compound, system, method, remark, average bond length dav of La [Å], minimum bond length around La [Å], effective coordination number of La, maximum displacement of lanthanum atoms from their ideal sites [Å], average bond length dav of Ba [Å], minimum bond length around Ba [Å]
"BaTiO3 (perovskite, 8 f.u. cell, 2 La in place of Ba, 2 Ga in place of Ti)", "one quasi-random cell, stress-free, space group Cm", r2SCAN+rVV10, not checked against measurements, 2.700, 2.535, 11.3, 0.17, 2.827, 2.759